Calculated properties

Crystal & Symmetry & Method & Result \\
\hline
BaCoF$_{4}$ & #9 & r2SCAN+U & C$_{11}$ 145 GPa; C$_{12}$ 40.3 GPa; C$_{13}$ 66.7 GPa; C$_{22}$ 73.7 GPa; C$_{23}$ 36.0 GPa; C$_{33}$ 85.8 GPa \\
Na4MoO5 & P-1 & DFT (r2SCAN) & electron effective mass 16.00 m_e \\
Tb2HfS5 & Pnma & DFT (r2SCAN) & bulk modulus B 93 GPa \\
TiSb (titanium monoantimonide) & #198 & DFT (r2SCAN) & DOS at the Fermi level (SOC included) 0.53 per eV per atom \\
MnIr2Te6 & C2/m & DFT (r2SCAN) & total magnetic moment per atom 0.3 μ_B/atom \\
C10H10N4S & P-1 & r2SCAN+rVV10 & conduction-band effective mass at 27° from [110] 1.8 m_e; conduction-band effective mass at 28° from [1−10] 3.6 m_e; conduction-band effective mass at 7° from [011] 4.8 m_e \\
VWP$_{4}$ & #8 & DFT (r2SCAN) & shortest P–P distance 2.21 Å; nearest-neighbour bond length d(V–P) 2.42 Å; nearest-neighbour bond length d(W–P) 2.48 Å \\
C$_{12}$H$_{10}$Cl$_{3}$P & #15 & r2SCAN+rVV10 & energy spacing of the two uppermost valence bands 0.00 eV \\